DFT results

gaseous MoO2Cl2(OH2), name: aquadichlorodioxomolybdenum
functional: ωB97X-D3(BJ)
zero-point energy: 0.945 eV
harmonic frequency of the softest vibrational mode: 63 1/cm
highest harmonic frequency: 3920 1/cm